DFT results

Y3Se4 (C2/m) / r2SCAN+rVV10 / unscreened plasma energy of free electrons 2.12 eV / least unscreened plasma energy over polarisations 0.81 eV / lowest plasmon 16.42 eV / interband onset 0.34 eV / sunlight absorbed by an opaque piece 76 % / daylight through a 10 nm film 87 %
tetragonal intermetallic Zr4RhCu (I422) / r2SCAN / unscreened plasma energy of free electrons 2.77 eV / least unscreened plasma energy over polarisations 2.70 eV / lowest plasmon 15.70 eV / plasmonic quality −ε1/ε2 at 633 nm 0.29 / sunlight absorbed by an opaque piece 35 % / daylight through a 10 nm film 22 %
tetragonal intermetallic CaAu8Zn4 (I4/mmm) / r2SCAN / unscreened plasma energy of free electrons 6.22 eV / least unscreened plasma energy over polarisations 6.15 eV / plasmonic quality −ε1/ε2 at 633 nm 1.3 / sunlight absorbed by an opaque piece 22 % / daylight through a 10 nm film 28 % / width of hyperbolic range 0.00 eV
Mg2ZrPd2 (Cmmm) / r2SCAN / unscreened plasma energy of free electrons 5.75 eV / least unscreened plasma energy over polarisations 5.39 eV / lowest plasmon 10.30 eV / plasmonic quality −ε1/ε2 at 633 nm 0.62 / sunlight absorbed by an opaque piece 33 % / daylight through a 10 nm film 35 %
tetragonal intermetallic IrCuZn2 (I4/mmm) / r2SCAN / unscreened plasma energy of free electrons 6.54 eV / least unscreened plasma energy over polarisations 5.57 eV / lowest plasmon 15.95 eV / plasmonic quality −ε1/ε2 at 633 nm 0.50 / sunlight absorbed by an opaque piece 35 % / daylight through a 10 nm film 26 %
Ti2AuSn (I4/mmm) / r2SCAN / unscreened plasma energy of free electrons 3.46 eV / least unscreened plasma energy over polarisations 1.44 eV / lowest plasmon 14.48 eV / sunlight absorbed by an opaque piece 48 % / daylight through a 10 nm film 23 % / width of hyperbolic range 0.06 eV
rhombohedral intermetallic Mg3Pt3In (R-3m) / r2SCAN / unscreened plasma energy of free electrons 5.42 eV / lowest plasmon 12.50 eV / plasmonic quality −ε1/ε2 at 633 nm 0.66 / sunlight absorbed by an opaque piece 31 % / daylight through a 10 nm film 33 % / width of hyperbolic range 0.00 eV
tetragonal intermetallic YMgZr2 (P4mm) / r2SCAN / unscreened plasma energy of free electrons 3.05 eV / least unscreened plasma energy over polarisations 2.41 eV / lowest plasmon 13.61 eV / plasmonic quality −ε1/ε2 at 633 nm 0.29 / sunlight absorbed by an opaque piece 38 % / daylight through a 10 nm film 24 %
monoclinic Tl6Hg3SeS2 (C2/m) / r2SCAN+rVV10 / unscreened plasma energy of free electrons 2.71 eV / least unscreened plasma energy over polarisations 2.57 eV / lowest plasmon 10.17 eV / sunlight absorbed by an opaque piece 59 % / daylight through a 10 nm film 29 % / width of hyperbolic range 0.00 eV
orthorhombic intermetallic ZrTi2Ru (Immm) / r2SCAN / unscreened plasma energy of free electrons 3.88 eV / least unscreened plasma energy over polarisations 3.62 eV / lowest plasmon 9.67 eV / sunlight absorbed by an opaque piece 41 % / daylight through a 10 nm film 16 % / width of hyperbolic range 0.00 eV
tetragonal Y5GeP4 (I4/m) / r2SCAN / unscreened plasma energy of free electrons 2.87 eV / least unscreened plasma energy over polarisations 2.56 eV / lowest plasmon 16.20 eV / sunlight absorbed by an opaque piece 61 % / daylight through a 10 nm film 48 % / width of hyperbolic range 0.00 eV
orthorhombic intermetallic Ru3PtGa4 (Pmmm) / r2SCAN / unscreened plasma energy of free electrons 5.26 eV / least unscreened plasma energy over polarisations 4.79 eV / lowest plasmon 21.12 eV / sunlight absorbed by an opaque piece 45 % / daylight through a 10 nm film 28 % / width of hyperbolic range 0.00 eV